DFT results

## Ni8AuInSn2 (space group P3m1)
r²SCAN+SOC results
calculated band-gap energy: 0.00 eV